First-principles data

With r2SCAN+rVV10, we obtain for AlB3N2As2 (P3m1) a volume of 12.6 Å³ per atom.
Calculations on Ge5Si9 (Cm, No. 8) with DFT (PBE) yield a hole mass (harmonic mean over directions) of 0.165 m_e.